Computed values

amorphous indium-zinc oxide (1:1 In:Zn), O atom (bonded to 4 In; 2.99 Å from the defect) at an O vacancy holding one H (charge +1; as H on metal; the missing O was bonded to 4 In; nearest metals In at 2.1 Å, In at 2.1 Å, In at 2.4 Å, In at 2.5 Å and In at 3.6 Å); r²SCAN (remark: such values missed their lab check; a learned potential made the glass; the sign means little, as η is near 1); ¹⁷O quadrupolar coupling constant C_Q: 0.93 MHz; asymmetry parameter η of the electric field gradient tensor: 0.99
amorphous In-Ga-Zn-O (In:Ga:Zn = 5:1:6), O atom (bonded to 3 In and 1 Zn; 2.86 Å from the defect) at an O vacancy holding one H (charge -1; as H on metal; the missing O was bonded to 1 In and 3 Zn; nearest metals Zn at 1.6 Å, Zn at 1.8 Å, In at 2.0 Å, Zn at 2.2 Å and Zn at 3.1 Å); r²SCAN (remark: such values missed their lab check; a learned potential made the glass; it may ionize in a larger cell; metals trap two of the electrons, and in HSE06 such forms are almost never as stable as charge +1; the sign means little, as η is near 1); ¹⁷O quadrupolar coupling constant C_Q: 1.26 MHz; asymmetry parameter η of the electric field gradient tensor: 0.92
low-density a-InGaZnO$_4$ model with ρ = 5.24 g·cm⁻³, O atom (bonded to 2 In and 1 Ga; to 1 In, 1 Ga and 1 Zn without the defect; 3.81 Å from the defect) at an O vacancy holding two H (charge +2; as one H on metal and a hydroxyl; the missing O was bonded to 2 In and 2 Zn; nearest metals Zn at 1.9 Å, Zn at 2.0 Å, In at 2.3 Å, In at 2.7 Å and Ga at 3.5 Å); LAK on r2SCAN geometries (remark: such values missed their lab check; a learned potential made the glass); ¹⁷O quadrupolar coupling constant C_Q: -2.51 MHz
amorphous In-Ga-Zn-O (In:Ga:Zn = 1:3:2), O atom (bonded to 1 In, 1 Ga and 1 Zn at 1.83 to 2.16 Å), quenched, defect-free, sample ID 2; LAK on r2SCAN geometries (remark: such values missed their lab check; a learned potential made the glass); ¹⁷O quadrupolar coupling constant C_Q: 4.40 MHz
amorphous In-Ga-Zn-O (In:Ga:Zn = 4:1:1), O atom (bonded to 1 In, 1 Ga and 2 Zn; 2.56 Å from the defect) at an O vacancy (charge 0; the missing O was bonded to 3 In and 1 Zn; nearest metals In at 1.9 Å, In at 2.0 Å, In at 2.4 Å, Zn at 2.7 Å and Ga at 3.6 Å); HSE06 on r2SCAN geometries (remark: such values missed their lab check; a learned potential made the glass; it may ionize in a larger cell); ¹⁷O quadrupolar coupling constant C_Q: -3.20 MHz
amorphous In-Ga-Zn oxide (In:Ga:Zn = 1:2:1), O atom (bonded to 1 In, 2 Ga and 1 Zn at 1.85 to 2.44 Å), defect-free, quenched sample 1; HSE06 on r2SCAN geometries (remark: such values missed their lab check; a learned potential made the glass; the sign means little, as η is near 1); ¹⁷O quadrupolar coupling constant C_Q: -3.41 MHz
amorphous In-Ga-Zn-O (In:Ga:Zn = 3:1:2), O atom (bonded to 3 In and 1 Zn; 2.78 Å from the defect) at interstitial H (charge -1; as a hydroxyl; nearest metals In at 2.3 Å, In at 2.4 Å, In at 2.4 Å, In at 2.8 Å and In at 2.9 Å); HSE06 on r2SCAN geometries (remark: such values missed their lab check; a learned potential made the glass; it may ionize in a larger cell; metals trap two of the electrons, and in HSE06 such forms are almost never as stable as charge +1); ¹⁷O quadrupolar coupling constant C_Q: -2.64 MHz
amorphous indium-gallium oxide (1:2 In:Ga), O atom (bonded to 3 Ga at 1.85 to 1.94 Å), quenched, defect-free, sample ID 1; r2SCAN with semicore states (remark: such values missed their lab check; a learned potential made the glass); ¹⁷O quadrupolar coupling constant C_Q: 6.46 MHz
amorphous In-Ga-Zn oxide (In:Ga:Zn = 1:1:2), O atom (bonded to 2 In, 1 Ga and 1 Zn; 3.38 Å from the defect) at an O vacancy holding two H (charge 0; as two H on metals; the missing O was bonded to 2 In and 2 Zn; nearest metals Zn at 1.8 Å, In at 2.2 Å, In at 2.4 Å, Zn at 3.0 Å and Ga at 3.4 Å); r²SCAN (remark: such values missed their lab check; a learned potential made the glass; the sign means little, as η is near 1); ¹⁷O quadrupolar coupling constant C_Q: -2.20 MHz; asymmetry parameter η of the electric field gradient tensor: 0.91
amorphous In-Ga-Zn oxide (In:Ga:Zn = 3:1:1), O atom (bonded to 4 In at 2.13 to 2.35 Å), defect-free, quenched sample 3; r2SCAN with semicore states (remark: such values missed their lab check; a learned potential made the glass); ¹⁷O quadrupolar coupling constant C_Q: 1.11 MHz
amorphous In-Ga-Zn-O (In:Ga:Zn = 1:1:4), O atom (bonded to 2 Ga and 1 Zn; 2.51 Å from the defect) at an O vacancy (charge +2; the missing O was bonded to 1 Ga and 3 Zn; nearest metals Zn at 1.8 Å, Zn at 2.3 Å, Zn at 2.3 Å, Ga at 2.3 Å and Ga at 3.2 Å); r²SCAN (remark: such values missed their lab check; a learned potential made the glass; includes a lasting rearrangement of the glass); ¹⁷O quadrupolar coupling constant C_Q: 5.75 MHz; asymmetry parameter η of the electric field gradient tensor: 0.57
Ga$_2$O$_3$ in the amorphous state, O atom (bonded to 3 Ga at 1.82 to 1.91 Å) (the higher in coupling of 2 such), quenched, defect-free, sample ID 2; r2SCAN with semicore states (remark: such values missed their lab check; a learned potential made the glass); ¹⁷O quadrupolar coupling constant C_Q: 5.15 MHz
amorphous In-Ga-Zn-O (In:Ga:Zn = 1:4:1), O atom (bonded to 1 In and 2 Ga; 2.78 Å from the defect) at an O vacancy holding two H (charge 0; as two H on metals; the missing O was bonded to 1 In and 2 Ga; nearest metals Ga at 2.1 Å, Ga at 2.4 Å, In at 2.5 Å, Ga at 2.9 Å and Ga at 3.3 Å); r²SCAN (remark: such values missed their lab check; a learned potential made the glass); ¹⁷O quadrupolar coupling constant C_Q: 5.39 MHz; asymmetry parameter η of the electric field gradient tensor: 0.50
amorphous In-Ga-Zn oxide (In:Ga:Zn = 2:1:3), O atom (bonded to 3 In and 1 Ga; 3.94 Å from the defect) at an O vacancy holding one H (charge -1; as H on metal; the missing O was bonded to 2 In and 1 Zn; nearest metals Zn at 1.8 Å, In at 2.1 Å, In at 2.3 Å, In at 3.3 Å and In at 3.4 Å); LAK on r2SCAN geometries (remark: such values missed their lab check; a learned potential made the glass; metals trap two of the electrons, and in HSE06 such forms are almost never as stable as charge +1; includes a lasting rearrangement of the glass); ¹⁷O quadrupolar coupling constant C_Q: 2.51 MHz
amorphous indium-gallium oxide (1:5 In:Ga), O atom (bonded to 3 Ga at 1.83 to 1.90 Å), quenched, defect-free, sample ID 1; HSE06 on r2SCAN geometries (remark: such values missed their lab check; a learned potential made the glass); ¹⁷O quadrupolar coupling constant C_Q: 6.44 MHz
amorphous In-Ga-Zn-O (In:Ga:Zn = 4:2:3), O atom (bonded to 1 In and 2 Ga at 1.86 to 2.18 Å), quenched, defect-free, sample ID 3; HSE06 on r2SCAN geometries (remark: such values missed their lab check; a learned potential made the glass); ¹⁷O quadrupolar coupling constant C_Q: 5.18 MHz
amorphous indium-zinc oxide (2:1 In:Zn), O atom (bonded to 2 In and 1 Zn; 3.34 Å from the defect) at an O vacancy holding two H (charge +2; as one H on metal and a hydroxyl; the missing O was bonded to 4 In; nearest metals In at 2.1 Å, In at 2.2 Å, In at 2.7 Å, In at 3.1 Å and In at 3.5 Å); r²SCAN (remark: such values missed their lab check; a learned potential made the glass); ¹⁷O quadrupolar coupling constant C_Q: 5.14 MHz; asymmetry parameter η of the electric field gradient tensor: 0.02
amorphous In-Ga-Zn-O (In:Ga:Zn = 10:1:1), O atom (bonded to 4 In; 3.04 Å from the defect) at an O vacancy (charge 0; the missing O was bonded to 3 In; nearest metals In at 1.8 Å, In at 2.3 Å, In at 2.3 Å, In at 3.1 Å and In at 3.6 Å); r²SCAN (remark: such values missed their lab check; a learned potential made the glass; it may ionize in a larger cell); ¹⁷O quadrupolar coupling constant C_Q: 3.49 MHz; asymmetry parameter η of the electric field gradient tensor: 0.64
amorphous In-Ga-Zn oxide (In:Ga:Zn = 2:3:1), O atom (bonded to 1 In and 3 Ga; to 3 Ga without the defect; 2.46 Å from the defect) at interstitial H (charge -1; as H on metal; nearest metals Ga at 1.8 Å, In at 2.0 Å, Ga at 2.8 Å, Ga at 3.0 Å and Ga at 3.2 Å); HSE06 on r2SCAN geometries (remark: such values missed their lab check; a learned potential made the glass; usually not the lowest form at this charge); ¹⁷O quadrupolar coupling constant C_Q: 3.55 MHz
amorphous indium-gallium oxide (3:1 In:Ga), O atom (bonded to 3 Ga at 1.87 to 1.98 Å), quenched, defect-free, sample ID 1; r²SCAN (remark: such values missed their lab check; a learned potential made the glass); ¹⁷O quadrupolar coupling constant C_Q: 3.72 MHz; asymmetry parameter η of the electric field gradient tensor: 0.48
amorphous In-Ga-Zn-O (In:Ga:Zn = 2:1:1), O atom (bonded to 2 In and 1 Ga at 1.79 to 2.13 Å), quenched, defect-free, sample ID 5; r2SCAN with semicore states (remark: such values missed their lab check; a learned potential made the glass); ¹⁷O quadrupolar coupling constant C_Q: 4.75 MHz
amorphous gallium-zinc oxide (5:1 Ga:Zn), O atom (bonded to 3 Ga; 3.44 Å from the defect) at an O vacancy holding one H (charge -1; as H on metal; the missing O was bonded to 3 Ga; nearest metals Ga at 1.6 Å, Ga at 1.8 Å, Ga at 2.1 Å, Ga at 3.4 Å and Ga at 3.4 Å); LAK on r2SCAN geometries (remark: such values missed their lab check; a learned potential made the glass; metals trap two of the electrons, and in HSE06 such forms are almost never as stable as charge +1); ¹⁷O quadrupolar coupling constant C_Q: 5.59 MHz
amorphous In-Ga-Zn-O (In:Ga:Zn = 1:3:6), O atom (bonded to 1 In, 1 Ga and 1 Zn; 3.53 Å from the defect) at an O vacancy holding one H (charge +1; as H on metal; the missing O was bonded to 1 In, 1 Ga and 1 Zn; nearest metals Ga at 2.0 Å, Zn at 2.3 Å, In at 2.7 Å, Zn at 3.3 Å and Zn at 3.5 Å); LAK on r2SCAN geometries (remark: such values missed their lab check; a learned potential made the glass; includes a lasting rearrangement of the glass); ¹⁷O quadrupolar coupling constant C_Q: 4.81 MHz
amorphous In-Zn oxide (In:Zn = 1:3), O atom (bonded to 2 In and 2 Zn; 2.59 Å from the defect) at interstitial H (charge -1; as H on metal; nearest metals Zn at 1.7 Å, Zn at 1.7 Å, Zn at 2.5 Å, Zn at 2.7 Å and Zn at 2.8 Å); HSE06 on r2SCAN geometries (remark: such values missed their lab check; a learned potential made the glass; usually not the lowest form at this charge); ¹⁷O quadrupolar coupling constant C_Q: -3.04 MHz
amorphous indium-gallium oxide (1:1 In:Ga), O atom (bonded to 2 In and 1 Ga; 3.06 Å from the defect) at an O vacancy (charge +2; the missing O was bonded to 1 In and 2 Ga; nearest metals Ga at 1.8 Å, In at 2.3 Å, Ga at 2.7 Å, Ga at 2.8 Å and In at 3.2 Å); HSE06 on r2SCAN geometries (remark: such values missed their lab check; a learned potential made the glass; includes a lasting rearrangement of the glass); ¹⁷O quadrupolar coupling constant C_Q: 4.69 MHz